Simulation summary

According to PBEsol, the band of the bend of CH bonded to two C, Pt and Ru (the highest in wavenumber of 8 such; one mode per cell) at the reacting site after the step Pt(MeCp)Me3 → C9H15Pt* + H* (Pt(MeCp)Me3 dissociates at a C-H bond of the ring's methyl) on bare Ru(0001) (1.0 nm² cell) (remark: such values missed their lab check in r2SCAN+rVV10; the product may have lower forms) has a band position (harmonic approximation) of 1347 cm⁻¹.
At the DD-RSH-CAM level, Pb replacing Al (Pb_{Al}) in ordered In0.125Al0.875N (Cm) (atomically ordered alloy, substitution at the 2a Wyckoff site, 4 neighbouring N atoms, average site–N distance 1.91 Å) (remark: a charge may not be stable; this method missed its lab check on levels) shows a luminescence band width at 300 K for capture of a hole by the defect with charge 0 of 0.63 eV.
At the rev-vdW-DF2//r2SCAN+rVV10 level, the reaction HCl(g) → HCl(surface, split or whole) on α-quartz SiO2(10-10) with 7.6 vicinal silanols per nm², after adsorbing 3.1 HCl per nm² (1.31 nm² surface cell) (remark: not checked against measurements) shows a mean differential reaction energy over the range from zero to this coverage of -0.40 eV and an interval-averaged reaction energy (coverage from 1.5/nm² to the current coverage) of -0.42 eV.
At the r2SCAN+rVV10 level, the reaction Sn(NMe2)4 → Sn(NMe2)3* + NMe2* (dissociative adsorption) on bare (10-10)-oriented wurtzite ZnO substrate (1.34 nm² surface cell) (remark: crowded by its periodic images; the saddle may be that of another motion) shows a zero-point correction to E_a from the adsorbed state of -0.09 eV and a zero-point energy correction to the transition-state energy relative to the separated reactants of -0.05 eV.
According to rev-vdW-DF2, the band of the bend of SiH bonded to Ge and two Si (2 modes per cell) at the reacting site after the step H* + H* → H2(g) (at two bonded surface atoms (Ge-H and Ge-H)) on hydrogen-terminated Si(110) surface (cell area 1.3 nm²) (remark: not checked against measurements; the product may have lower forms) has an IR intensity per cell from the dynamic dipole normal to the surface of 1.3 km/mol.
At the PBE0-D3(BJ)//ωB97X-D3(BJ) level, the gas-phase dissociative electron attachment e⁻ + Pt(MeCp)Me2(NH2) → Pt(MeCp)Me2⁻ + NH2 (remark: not checked against measurements) shows an E_th (thermochemical, 0 K) of 0.57 eV.
According to r2SCAN-D4/SMD//B3LYP-D4, the breaking of the Y-O bond in a cluster model of Y2O3, YCl2(H2O)-OY(OH)2(H2O), by HF with H3O⁺ participation in the aqueous phase (via initial addition of the incoming ligand to the metal, 1 M etchant as a preformed complex, 3 added explicit waters) (remark: this method missed its lab check; includes the metal's uptake of water; the metal may hold too few waters; forms with a further bridge, which can be much lower, were left out) has a free energy of the second transition state (Y–O bond breaking) relative to the isolated reactants at 25 °C of -177.6 kJ/mol and a Gibbs free energy change from the separated reactants to the product complex at 25 °C of -198.3 kJ/mol.
According to RPBE//r2SCAN+rVV10, the reaction HI(g) → I(surface) + 1/2 H2(g) on initially clean Ge(100)-p(2×2) with buckled dimers after adsorption of 12.5 I atoms per nm² (1.28 nm² surface cell) (remark: r2SCAN+rVV10 missed its lab check on metals; a lower structure may exist; a rebuilt layer, which a real surface needn't reach) has a mean differential reaction energy over the range from zero to this coverage of -0.52 eV.